{"compound": "Au₄CuGa", "space_group": "Cmmm", "system": "(010) surface plane, d_slab = 21.7 Å", "method": "DFT-HSE06", "calculated Eg [eV]": 0.00}
{"compound": "2H-niobium(IV) sulfide", "system": "Gd substitutional on Nb, 1 out of 8", "method": "rVV10", "substitutional energy [eV]": 0.04}
{"compound": "ScTe4", "system": "(100) film, about 13 Å thick", "method": "DFT-PBEsol", "calculated Eg [eV]": 0.19}
{"compound": "Ba2Cu3AgO4", "space_group": "C2/m", "method": "DFT-HSE06", "remark": "doubtful: it includes the strain energy of another functional's geometry", "energy relative to the composition-weighted average of BaCu₂O₂ and BaAg₂O₂ in their I41/amd forms [meV/atom]": -2.866}
{"compound": "F₆InNaRb₂", "space_group": "Fm3̄m", "system": "neutral F self-interstitial, 30-atom supercell", "method": "r²SCAN+D3(BJ)-ATM", "M_tot per cell [μ_B]": 1, "maximum spin magnetic moment on a single atom [μ_B]": 0.478}
{"compound": "Hf3Ti2C2N3", "space_group": "Imm2", "method": "DFT-PBEsol", "DOS near EF (about ±0.4 eV) [states/eV per atom]": 0.299}
{"compound": "ordered Mo₀.₇₅W₀.₂₅S₂", "space_group": "Imm2", "method": "r²SCAN+D3(BJ)", "heat of formation [eV atom⁻¹]": -1.05}
{"compound": "tellurium(IV) iodide", "space_group": "P1̄", "system": "neutral I vacancy (site 4 of 4), 30-atom supercell", "method": "B3LYP", "remark": "doubtful", "calculated largest energy gap near the Fermi level [eV]": 1.347, "calculated energy gap between occupied and unoccupied states [eV]": 1.347}
{"compound": "AlLa₂O₆Ru", "space_group": "R3̄", "method": "DFT-r2SCAN", "heat of formation [eV atom⁻¹]": -2.97}
{"compound": "Ba₄NiO₈Sb", "space_group": "Cmmm", "system": "neutral Ba self-interstitial, 28 atoms per supercell, pure elements as reference", "method": "DFT-HSE06", "remark": "doubtful: it includes the strain energy of another functional's geometry", "defect formation enthalpy ΔHf [eV]": 0.16}
{"compound": "Ta3VCo2", "space_group": "Fmm2", "method": "MACE-MPA-0 (machine-learned potential)", "heat of formation [eV atom⁻¹]": -0.21}
{"compound": "ordered Mg₀.₅Cd₀.₂₅Hg₀.₂₅Se", "space_group": "P3m1", "system": "(112̄0) surface plane, d_slab = 6.4 Å", "method": "DFT (LDA)", "remark": "doubtful: it includes the strain energy of another functional's geometry", "E_surf [J/m²]": 0.50}
{"compound": "AgAu₄", "space_group": "C2/m", "method": "DFT-PBEsol", "DOS near EF (about ±0.4 eV) [states/eV per atom]": 0.272}
{"compound": "Se₁₀SnZr₄", "space_group": "C2/m", "method": "HSE12s", "calculated lowest direct bandgap [eV]": 1.331}
{"compound": "beryllium telluride", "space_group": "R3̄m", "system": "Se substitutional on Te, 1 out of 26", "method": "r²SCAN+D3(BJ)", "cell length a [angstrom]": 3.931, "cell length c [angstrom]": 20.79, "average distance from the impurity site to the 4 nearest atoms [angstrom]": 2.265, "ΔV_atom/V_atom [%]": -0.787}
{"compound": "Sr2Bi3", "space_group": "Immm", "method": "PET-MAD-S 1.6 (machine-learned potential)", "wavenumber of the lowest-lying optical phonon at the Brillouin zone centre (negative if imaginary) [1/cm]": 40.44}
{"compound": "D022 VPt3", "space_group": "I4/mmm", "system": "Cu substituting for Pt (site 2 of 2), 1 in 24", "method": "DFT-r2SCAN", "cell length a [angstrom]": 3.849, "cell length c [angstrom]": 7.903, "average distance from the impurity site to the 12 nearest atoms [angstrom]": 2.725, "ΔV_atom/V_atom [%]": -0.604}
{"compound": "B2 PdAl", "space_group": "Pm-3m", "method": "optB86b-vdW", "DOS near EF (about ±0.4 eV) [states/eV per atom]": 0.338}
{"compound": "ordered Cd₀.₈Hg₀.₂Se₀.₄Te₀.₆", "space_group": "R3m", "system": "(010) surface plane, d_slab = 4.5 Å", "method": "HSEsol", "calculated lowest direct bandgap [eV]": 2.522}
{"compound": "CaPd₄Zn₂", "space_group": "I4/mmm", "method": "PET-OMAD-S (machine-learned potential)", "heat of formation [eV atom⁻¹]": -0.51}
{"compound": "Fe-langasite Ba₃Fe₃O₁₄Si₂Ta", "system": "neutral antisite Ta on the Fe sublattice, 46 atoms per supercell, pure elements as reference", "method": "DFT-r2SCAN", "remark": "not the ground state; doubtful", "defect formation enthalpy ΔHf [eV]": -3.76}
{"compound": "Cd₄Hg₂SSe₅", "space_group": "R3", "system": "neutral Cd vacancy (site 1 of 2), 24 atoms per supercell, pure elements as reference", "method": "DFT-HSE06", "remark": "doubtful: it includes the strain energy of another functional's geometry", "defect formation enthalpy ΔHf [eV]": 4.38}
{"compound": "CrS₃Th", "space_group": "Pnma", "system": "(100) surface plane, d_slab = 14.2 Å", "method": "DFT-PBEsol", "remark": "not the ground state", "E_surf [J/m²]": 0.79}
{"compound": "Hf₄MnRh₃", "space_group": "P4/mmm", "system": "(110) surface plane, d_slab = 4.5 Å", "method": "DFT-PBEsol", "net magnetization [Bohr magnetons per atom]": 0.24}
{"compound": "ordered In₀.₅Ga₀.₅As₀.₅Sb₀.₅", "space_group": "Cm", "system": "neutral antisite In on the Ga sublattice (site 1 of 3), 36 atoms per supercell, pure elements as reference", "method": "MACE-MPA-0+D3(BJ) (machine-learned potential)", "defect formation enthalpy ΔHf [eV]": 0.22}
{"compound": "Mg2SiO4", "space_group": "Fd-3m", "system": "Be substituting for Si, 1 in 4", "method": "DD-RSH-CAM", "calculated largest energy gap near the Fermi level [eV]": 6.176, "calculated energy gap between occupied and unoccupied states [eV]": 0.000, "M_tot per cell [μ_B]": 2, "maximum spin magnetic moment on a single atom [μ_B]": 0.471, "expt.": "undoped Mg2SiO4 (forsterite, Pnma): band gap = 8.8 eV"}
{"compound": "La6Sn2NO", "space_group": "Fm-3m", "system": "P substituting for N, 1 in 4", "method": "DFT-HSE06", "DOS near EF (about ±0.4 eV) [states/eV per atom]": 0.618}
{"compound": "BiGa₂Sb", "space_group": "P4̄m2", "system": "Ge substitutional on Bi, 1 out of 8", "method": "DFT-r2SCAN", "cell length a [angstrom]": 4.370, "cell length c [angstrom]": 6.244, "average distance from the impurity site to the 4 nearest atoms [angstrom]": 2.463, "ΔV_atom/V_atom [%]": -2.307}
{"compound": "B₂Cr₂Ni", "space_group": "Immm", "method": "r²SCAN+rVV10", "DOS near EF (about ±0.4 eV) [states/eV per atom]": 0.575}
{"compound": "CaMnRhP2", "space_group": "I-4m2", "system": "(100) surface, 3.9 Å film", "method": "MS-B86bl", "maximum spin magnetic moment on a single atom [μ_B]": 3.639}
{"compound": "Ca2IrPd3Ga4", "space_group": "C222", "method": "TM", "DOS near EF (about ±0.4 eV) [states/eV per atom]": 0.428}
{"compound": "MnNi₃Pd", "space_group": "Imm2", "method": "DFT-PBEsol", "average volume per atom [A^3/atom]": 11.7}